Simulation summary

Within r2SCAN meta-GGA, an H atom (neighbours Ga at 1.59 Å (which has 4 O), Ga at 1.87 Å (4 O); nearest O at 2.28 and 2.57 Å) at an O vacancy holding one H (charge +1; as H on metal; the missing O was bonded to 3 Ga; nearest metals Ga at 1.8 Å, Ga at 2.0 Å, Ga at 2.1 Å, Ga at 3.1 Å and Ga at 3.6 Å) in a-InGaO (In:Ga = 1:5) (remark: such values missed their lab check, which had only other elements; a learned potential made the glass) is found to have a C_Q (e²qQ/h) of ²H of 0.089 MHz and a quadrupolar asymmetry of 0.14. Within r2SCAN ΔSCF on HSE06 geometries, a Si atom (bonded to 3 O at 1.63 to 1.65 Å and 1 Si at 2.47 Å; 1.4 Å from the defect's centre; 5.9 Å into the amorphous SiO2 from the other interface) at an O vacancy (charge 0; 5.6 Å into the amorphous SiO2 from the interface) in a stack of SiO2/Si0.5Ge0.5(001) system with the in-plane lattice parameter fixed to that of Si (remark: atoms' shifts narrowly missed their lab check; one small model of the interface; the alloy is an ordered stand-in; the frozen core made Si's shifts 12% too large in test molecules) is found to have a Si 2p binding energy shift with respect to the same atom without the defect of -0.63 eV. Within r2SCAN molecular dynamics, one impact of a neutral 50 eV Ar atom on bare amorphous Al2O3 (incident along the normal, on a line that passes 0.83 Å from O 1.5 Å below the top and 1.21 Å from Al 1.9 Å below the top, slab at 0 K) (remark: not checked against measurements; one trajectory, not a mean; a learned potential made the glass) is found to have a relaxed retained-Ar depth below the host's top atom, negative above it of 4.5 Å, a distance from the Ar that stays to the nearest O atom (after relaxing) of 2.50 Å, a number of unrestored bonds in the slab between the remaining atoms, after relaxing of 3 and a number of bonds created between the surviving slab atoms after relaxation of 9. A C atom (in CH3; bonded to 3 H, and to Al of the surface) of reacted AlMe2(OiPr) (split into C4H10AlO (on Al and N) and CH3 (on Al)) on bare AlN(10-10) (coverage 0.59 per nm²) was studied in r2SCAN ΔSCF on r2SCAN+rVV10 geometries (remark: not checked against measurements; other products may be lower), where its C 1s core-level shift (CLS) referenced to C coordinated by 3 H and Al in the free Al(CH3)2(OiPr) molecule equals -1.88 eV, its initial-state part of the C 1s shift (relative to C bonded to 3 H and Al in gaseous AlMe2(OiPr)) equals -0.55 eV and its screening part of the C 1s XPS binding-energy shift relative to C bonded to 3 H and one Al in gas-phase DMAI equals -1.33 eV. antipolar Pbca-ZrO2 with 1.56% O-site vacancies that are not charge-compensated (clamped to the polar phase's (001) plane at 0% biaxial strain, in its own lowest orientation, Zr32O63 cell) was studied in r2SCAN+rVV10, where its average Bader charge of Zr equals 2.65 e and its average Bader charge of O equals -1.35 e. Within r2SCAN+rVV10//rev-vdW-DF2, solid Mg(C14H29N2Si)2 (C14H29N2Si has SMILES C[Si](C)(CN1CCCCC1)[N-]C1CCCCC1) (molecular crystal, space group P2/c, 4 formula units per primitive cell) (remark: the same calculation in rev-vdW-DF2 missed its lab check on differences between like compounds) is found to have a static-lattice sublimation energy of 178.5 kJ/mol and an enthalpy of sublimation at 298 K, estimated as the static sublimation energy minus 2RT of 173.6 kJ/mol. Within r2SCAN meta-GGA, F on O's site next to Si on In's site in bixbyite In2O3 (space group Ia-3) (charge +2, C1 symmetry, local vibrational mode: the 2nd highest of 5) (remark: its lab check passed, but had no case like this) is found to have a ²⁸Si→³⁰Si isotope shift of the harmonic frequency for the defect's Si atom of -7.9 cm-1 and a harmonic isotopic shift on replacing ¹⁶O with ¹⁸O at a site 1.70 Å from the defect's Si of -5.8 cm-1. the protonolysis reaction Ta(CH3O)2I3(g) + CH3OH(g) → Ta(CH3O)3I2(g) + HI(g) was studied in ωB97M-V//ωB97X-D3(BJ) (remark: this method missed its lab check on transition metals' reaction enthalpies), where its 298 K reaction enthalpy equals -28.6 kJ/mol, its free enthalpy of reaction ΔrG at 100 °C and 1 bar equals -24.9 kJ/mol, its free enthalpy of reaction ΔrG at 200 °C and 1 bar equals -24.1 kJ/mol, its free enthalpy of reaction ΔrG at 300 °C and 1 bar equals -23.4 kJ/mol and its free enthalpy of reaction ΔrG at 400 °C and 1 bar equals -22.9 kJ/mol. Within harmonic transition-state theory on optB88-vdW//rev-vdW-DF2, the elementary step Al(C2H5)3* → Al(C2H5)2* + C2H5* on CoAl(110) (Al/Co termination) precovered with 4.4 C2H5 per nm² (0.91 nm² cell) (remark: the same calculation in rev-vdW-DF2 missed its lab check on clean surfaces' barriers; the layer rearranges into a higher form than its reference, and a lower one may exist; getting through the layer probably has a higher barrier; may be too fast, as any rise to the separated fragments isn't counted) is found to have a common logarithm of the reaction probability per surface collision from the gas phase at 300 °C, layer blocking not included of -5.3. Within DD-r2SCAN, an iridium substitutional on germanium (Ir_Ge) in rutile germania (space group P42/mnm) (net spin 1 μB at charge 0 and 0 μB at charge -1) (remark: such values missed their lab check) is found to have a photoluminescence linewidth at 0 K for recombination of a conduction-band electron with the defect in charge state 0 of 0.60 eV and a PL FWHM (0 K, hole capture, initial charge -1) of 0.60 eV. A Ga atom (with a share of the trapped electrons; neighbours O at 1.85, 1.93 and 1.96 Å; nearest metal Ga at 2.58 Å; 1.58 Å from the defect) at an O vacancy holding one H (charge -1; as H on metal; the missing O was bonded to 2 Ga and 1 Zn; nearest metals Ga at 1.4 Å, Ga at 1.6 Å, Zn at 1.7 Å, Zn at 3.2 Å and Zn at 3.3 Å) in a-GaZnO (Ga:Zn = 1:5) was studied in r2SCAN meta-GGA (remark: not checked against measurements; a learned potential made the glass; it may ionize in a larger cell; metals trap two of the electrons, and in HSE06 such forms are almost never as stable as charge +1; without the cell's charged background, about 0.2 eV higher per unit of positive charge; with the core hole its sign may differ), where its initial-state ΔBE(Ga 1s) vs. the Ga mean in the defect-free film equals -0.18 eV and its initial-state chemical shift of the Ga 1s XPS binding energy from the same atom's defect-free value equals -0.21 eV. Within ωB97X-D3(BJ), the gas-phase silylation Ir(acac)(cod) + SiH2Cl2 → Ir(SiHCl2)(cod) + Hacac (Hacac: acetylacetone (enol), acac: acetylacetonate, cod: 1,5-cyclooctadiene) is found to have a R_Ir–O (reacting bond in reactant 1) of 2.06 Å, a Mayer bond order of the first reactant's reacting iridium–oxygen bond of 0.87, a Hirshfeld charge of Ir in the first reactant of 0.20 e, a bond distance d(H–Si) (reactant 2, reacting bond) of 1.47 Å and a MBO(H–Si) for the reacting bond in the second reactant of 0.94. Within r2SCAN meta-GGA, an O atom (bonded to 1 In and 2 Ga; 2.65 Å from the defect) at interstitial H (charge -1; as H on metal; nearest metals Ga at 1.5 Å, Ga at 2.4 Å, Ga at 2.8 Å, Ga at 3.1 Å and Ga at 3.3 Å) in amorphous indium gallium zinc oxide with an atomic ratio of In:Ga:Zn = 2:3:1 (remark: such values missed their lab check; a learned potential made the glass; usually not the lowest form at this charge; includes a lasting rearrangement of the glass) is found to have a C_Q(¹⁷O) of 4.76 MHz and a quadrupolar asymmetry of 0.34. Within LAK on r2SCAN geometries, a Ga atom (bonded to 4 O; 2.46 Å from the defect) at interstitial H (charge +1; as a hydroxyl; nearest metals Zn at 2.3 Å, Ga at 2.5 Å, Ga at 2.6 Å, Zn at 2.7 Å and Ga at 3.1 Å) in amorphous In-Ga-Zn oxide (In:Ga:Zn = 1:3:6) (remark: such values missed their lab check; a learned potential made the glass) is found to have a ⁷¹Ga quadrupolar coupling constant C_Q of -27.1 MHz. S diffusion along the symmetrical [1-10] tilt boundary (Σ = 3, (111) boundary plane) in face-centred cubic Rh was studied in GGA-PBEsol (remark: the same calculation in r2SCAN missed its lab check), where its migration energy of the S–vacancy pair on Rh sites along [1-10] equals 1.22 eV, its migration energy of the S–vacancy pair on Rh sites along [11-2] equals 1.22 eV, its migration activation energy Em of interstitial(cy) S parallel to [1-10] equals 1.53 eV and its migration activation energy Em of interstitial(cy) S parallel to [11-2] equals 1.53 eV. an extra Na atom in amorphous ZrB2 (relaxed from the largest voids, mean over sites) was studied in RPBE on r2SCAN geometries (remark: not checked against measurements; a learned potential made the glass), where its dissolution energy relative to bulk Na equals 2.27 eV. Within r2SCAN meta-GGA, C on O's site with added H near the interface of amorphous SiO2 on amorphous InGaZnO4 (model 2) (6.6 Å into the amorphous InGaZnO4 from interface 1) (remark: one site in one model; one charge is only metastable; the glass itself may hold the carrier; the passivant doesn't stay bonded at the defect; includes a wider rearrangement of the stack; the same calculation in HSE06 missed its lab check) is found to have a (+1/0) charge transition level above the a-InGaZnO4 VBM of 1.66 eV. A phosphorus substitutional on silicon neighboring a boron substitutional on silicon (P_Si–B_Si) in quartz (silica) (space group P3221) (net spin 1 μB at charge -1 and 0 μB at charge -2, in a metastable form at charge -1) was studied in r2SCAN meta-GGA (remark: one charge is never the lowest (negative U); the pair isn't bound at some charges; such values missed their lab check), where its E(q = -1, Req of q = -2) − E(q = -1, Req of q = -1) equals 2.74 eV and its E(q = -2, Req of q = -1) − E(q = -2, Req of q = -2) equals 2.60 eV. One impact of a neutral 50 eV Ar atom on fluorinated monoclinic HfO2(-111) at a coverage of 18.3 F nm⁻² (incident at 75° from the normal, on a line that passes 0.66 Å from F 1.8 Å above the top and 1.29 Å from F 1.0 Å above the top, slab at 0 K, depths below the host's highest atom, negative above it) was studied in r2SCAN molecular dynamics (remark: one trajectory, not a mean), where its potential energy gain after 26 fs equals 0.12 eV, its potential energy gain after 30.1 fs equals 0.22 eV, its potential energy gain after 46.9 fs equals 1.67 eV, its potential energy gain after 54.7 fs equals 10.91 eV, its potential energy gain after 61.7 fs equals 4.02 eV and its potential energy gain after 77.5 fs equals 6.19 eV. Within harmonic transition-state theory on rev-vdW-DF2, the dissociation of adsorbed SiCl2I into adsorbed SiClI and Cl on Mo/Si-terminated tetragonal MoSi2(110) (remark: this method missed its lab check on barriers) is found to have a log10 kb (s⁻¹ per site, unit coverages) at 300 °C of 9.8. the reaction Ru(dmbd)(CO)3* → Ru(CH3C(CH2)C(CH2)CH2)(CO)3* + H* on Ru(10-15) (dmbd: 2,3-dimethylbutadiene) was studied in harmonic transition-state theory on optB88-vdW//rev-vdW-DF2 (remark: the same calculation in rev-vdW-DF2 missed its lab check on barriers; it probably has a faster way to split), where its log10 of the rate constant of the forward reaction in s⁻¹ at 200 °C equals 7.9, its log10 of the rate constant of the forward reaction in s⁻¹ at 300 °C equals 8.7, its log10 of the rate constant of the forward reaction in s⁻¹ at 400 °C equals 9.2 and its log10 kb (s⁻¹ per site, unit coverages) at 300 °C equals 7.0. Within ωB97M-V with measured sublimation enthalpies, the reaction Pt(CH3)2(cod)(g) + 11 H2(g) → Pt(s) + 10 CH4(g) (cod: 1,5-cyclooctadiene) (remark: this method missed its lab check) is found to have a ΔrH(298 K) of -9.84 eV. Within r2SCAN meta-GGA, a zirconium substitutional on gallium neighboring a carbon substitutional on oxygen (Zr_Ga–C_O) in monoclinic gallium(III) oxide (charge -1, on the Ga site with 6 O at 1.94 to 2.08 Å and the O site with 4 Ga at 1.87 to 2.08 Å) is found to have a QTAIM charge of a single Ga atom 2.6 Å away from the defect centre of 1.68 e, a mean QTAIM charge q(O) of 2 atoms 3.1 Å from the centre of the defect of -1.31 e, a mean QTAIM charge q(O) of 3 atoms 3.2 Å from the centre of the defect of -1.31 e, a mean QTAIM charge q(O) of 2 atoms 3.8 Å from the centre of the defect of -1.31 e and a QTAIM charge of a single O atom 4.0 Å away from the defect centre of -1.31 e. Within RPBE//r2SCAN+rVV10, the reaction Pd(hfac)* + Cl* + Hhfac(g) → Pd(hfac)2* + HCl(g) at a top Pd atom (originally bonded to 4 Cl) on α-PdCl2(110) surface (1.55 nm² cell) (remark: not checked against measurements; a state may be metastable) is found to have an energy change on ligand uptake of 1.53 eV. An erbium substitutional on carbon in Si2CN4 (silicon carbodiimide nitride) (space group Aea2) was studied in DD-RSH-CAM (remark: this method missed its lab check; 4f levels left out), where its transition level (3+/+) above Ev equals 2.24 eV, its transition level (3+/+) below Ec equals 5.22 eV, its donor level (+/0) above Ev equals 3.03 eV and its donor ionization energy (+/0) equals 4.43 eV. a shorted capacitor of polar (Pca21) ZrO2 (111) between Pd(111) electrodes (6 cation planes thick, fcc Pd strained to fit the film, abrupt single-domain model, polarization counted from cubic fluorite) was studied in LDA on r2SCAN+rVV10 geometries (remark: the same calculation in r2SCAN+rVV10 missed its lab check; includes any change in the interface's bonding), where its change in the interfacial barrier EC − EF on ferroelectric switching (P away from minus toward the electrode) equals 0.15 eV. a-HfO2/a-SiO2 interface with a nearby oxygen vacancy (0.3 Å into the amorphous SiO2 from interface 2, total charge +1, reaction: H in the O vacancy → the vacancy + H on a nearby anion) was studied in r2SCAN meta-GGA (remark: one path at one site in one model; the end is hardly a minimum; not checked against measurements), where its reverse activation energy equals 0.02 eV and its reaction energy equals 2.33 eV. CH3C(CH2)N* → CH3CN* + CH2* on N-precovered, Si-terminated CoSi2(111) (5.4 N/nm²) (1.12 nm² cell) was studied in harmonic transition-state theory on optB88-vdW//rev-vdW-DF2 (remark: the same calculation in rev-vdW-DF2 missed its lab check on clean surfaces' barriers; the surface itself rearranges; the layer has a lower arrangement that the search missed; the barrier may be too high, as the path starts above the reactants' lowest state; may include a further rebuilding of the surface; the layer is metastable), where its log10 of the rate constant of the forward reaction in s⁻¹ at 200 °C equals -13.5, its log10 of the rate constant of the forward reaction in s⁻¹ at 300 °C equals -8.9 and its log10 of the rate constant of the forward reaction in s⁻¹ at 400 °C equals -5.6. Within r2SCAN ΔSCF, the metal atom (of those within 4 Å) whose 1s level changes most at an O vacancy (charge +2) in amorphous indium gallium zinc oxide with an atomic ratio of In:Ga:Zn = 2:1:3 (remark: not checked against measurements; a learned potential made the glass; without the cell's charged background, about 0.2 eV higher per unit of positive charge; some sites include a lasting rearrangement of the glass) is found to have a Zn 2p BE shift vs. the defect-free film's Zn mean (lowest of 17 Zn sites) of -0.53 eV, a highest zinc 2p binding-energy shift among the 17 sites occupied by zinc, with that element's mean in the defect-free film taken as zero of 1.15 eV, a Zn 2p ⟨ΔEb⟩ over the 5 sites with bonds to 3 O (zero at the mean Zn binding energy of the film without defects) of 0.72 eV and a Zn 2p ⟨ΔEb⟩ over the 11 sites with bonds to 4 O (zero at the mean Zn binding energy of the film without defects) of 0.26 eV. Within PBE0-D3(BJ)/SMD//B3LYP-D4, the aqueous cleavage of the Ga-O bond of Ga(OH)2(H2O)-OIn(OH)2(H2O) (a cluster model of an oxide of In, Ga, Zn or Sn, such as IGZO or ITO) by HF2⁻ (3 further explicit waters, etchant at 1 mol/L, a path on which the metal first binds the new group) (remark: this method missed its lab check; includes the metal's uptake of water; the metal may hold too few waters; forms with a further bridge, which can be much lower, were left out) is found to have a G(INT2) − G(separated reactants) at 25 °C (bond intact, new non-aqua ligand on the metal) of -51.4 kJ/mol and a relative free energy of the product complex (PC) at 25 °C, with the sum of the isolated reactants set to zero of -39.7 kJ/mol. Within rev-vdW-DF2, atomic N adsorbed on bare Ni(100) (coverage 1.04 per nm²) is found to have a min. d(N–Ni), adsorbate N to surface Ni of 1.82 Å. polar orthorhombic Hf0.5Zr0.5O2 (space group Pca2_1) with 9.38% of the cations replaced by Sc and 9.38% by V (stress-free, one quasi-random Hf13Zr13Sc3V3O64 cell) was studied in r2SCAN+rVV10 (remark: not checked against measurements; uncertain, as one strain is very soft), where its polycrystalline bulk modulus in the Hill approximation equals 164 GPa and its modulus of rigidity (Hill average) equals 68 GPa.